* WC (No. 187), WC prototype, [2-1-13] tensile loading, all other stresses zero: r2SCAN meta-GGA (remark: past the first instability in r2SCAN) length of the most stretched W–C bond at 15% tensile strain 2.484 Å, length of the most stretched W–C bond at 17.5% tensile strain 2.535 Å, length of the most stretched W–C bond at 20% tensile strain 2.587 Å